Simulation summary

ZrSi3C2Ge2 (P3m1) | DFT (LDA) | average DOS within approximately ±0.2 eV of the Fermi level 0.379 states/eV per atom
In2NSb (R3m), fixed In2NAs cell | DFT (LDA) | average DOS within approximately ±0.2 eV of the Fermi level 0.311 states/eV per atom | Fermi-surface average of vF 4.586 10⁵ m/s